Computed values

We ran r²SCAN+rVV10 on a zero-bias MIM junction of FE Hf0.5Zr0.5O2(001) (Pca2_1) with Mo(110) on both sides (8 cation planes thick, ordered alloy, bcc Mo strained to fit the film, abrupt single-domain model, polarization counted from cubic fluorite, with Mo in place of all the outermost cations and 1 O added for each outermost cation at its top interface) (remark: not checked against measurements; sensitive to spin; such voltages were far off in lab checks, mostly with the wrong sign) and found that its top-minus-bottom electron barrier asymmetry at D = 0, expressed as a voltage is 1.08 V.